According to the study of a defect in DD-RSH-CAM (with r2SCAN's lattice and size correction), a substitutional Na impurity at the Sr site in Sr$_{2}$TiGeO$_{6}$ [Fm$\bar{3}$m] has a donor level below the CBM (DD-RSH-CAM) of 4.44 eV, a defect acceptor ionization energy E$_{A}$ − E$_{V}$ from DD-RSH-CAM of 1.18 eV and a deepest defect level from the nearest band edge (DD-RSH-CAM) of 1.18 eV.
According to r²SCAN, the (112) surface of Pd-Au-Hg compound Pd$_{4}$AuHg$_{3}$ [P4/mmm] has a work function of 4.76 eV.
According to r2SCAN+D4, SiTe2 [P63mc] has a mass density of 5.60 g/cm3, an energy relative to competing phases of 131 meV atom⁻¹ and an electronic DOS g(E$_{F}$) of 0.52 per eV per atom. In experiments on SiTe2 (phase not stated), the density is 4.39 g/cm³.
According to r²SCAN, CsGa$_{4}$O(OH)$_{3}$F$_{8}$ [P1] has a formation energy of -2.35 eV atom⁻¹.
At the r²SCAN level, zirconium tin carbide (Zr$_{3}$Sn$_{2}$C$_{2}$) [R$\bar{3}$m] shows a mass density of 7.17 g/cm3, an energy relative to competing phases of 77 meV atom⁻¹, a cohesive energy of 6.28 eV atom⁻¹ and an electronic DOS g(E$_{F}$) of 0.27 per eV per atom.
According to r²SCAN, the (11$\bar{2}$2) surface of Zr-Ag-Ga compound Zr$_{5}$AgGa$_{3}$ [P6$_{3}$/mcm] has a work function of 3.95 eV.
According to HSE06, Gd$_{16}$Si$_{7}$O$_{36}$(AsO$_{4}$) [P1] has a theoretical band gap of 2.26 eV.
At the the study of a defect in HSE06 (with r2SCAN+rVV10's lattice and size correction) level, a Se vacancy defect in ordered Cd$_{0.25}$Zn$_{0.75}$Se [I$\bar{4}$2m] shows a donor level below the CBM (HSE06) of 1.00 eV and a distance of the deepest anion-vacancy transition level from the closest band edge in HSE06 of 1.00 eV.
According to HSE06, MgTiO$_{3}$ (magnesium titanate) [P2$_{1}$/c] has a theoretical band gap of 4.51 eV. Measurements on MgTiO3 (geikielite, R-3) find a band gap of 3.7 eV.
According to r²SCAN, ordered Ge$_{0.875}$Si$_{0.125}$ [R3m] has a magnetic moment of 0.00 μ_B/atom.
At the r²SCAN level, hafnium silicide (Hf$_{18}$Si$_{19}$) [Pmmn] shows a shear modulus μ of 102 GPa and an E of 251 GPa.
According to r²SCAN, Li3Ti3V5Co8Si8 [Pmm2] has a mass density of 5.55 g/cm3, an energy relative to competing phases of 24 meV atom⁻¹ and a cohesive energy of 4.90 eV atom⁻¹.
At the r²SCAN level, silver copper oxide (AgCu$_{2}$O$_{4}$) [P2$_{1}$/c] shows a mass density of 6.20 g/cm3, an energy relative to competing phases of 40 meV atom⁻¹, a cohesive energy of 3.62 eV atom⁻¹ and an electronic DOS g(E$_{F}$) of 0.31 per eV per atom.
At the HSE06 level, CH$_{3}$NH$_{3}$TlGe$_{2}$Cl$_{6}$ [P1] shows a theoretical band gap of 3.66 eV.
According to r²SCAN, molybdenum palladium gold nitride (Mo$_{4}$PdAuN$_{2}$) [P$\bar{3}$m1] has a magnetic moment of 0.00 μ_B/atom.
At the r²SCAN level, BiCoO$_{3}$ (bismuth cobaltite) [R3c] shows a largest atomic magnetic moment of 0.10 μ_B, a volume magnetization μ$_{0M}$ of 0.00 T and a lowest energy among non-FM spin configurations, referenced to FM of 33 meV per magnetic atom. In the lab, BiCoO3 (tetragonal, P4mm) shows an ordered moment of 3.24 μB (for Co).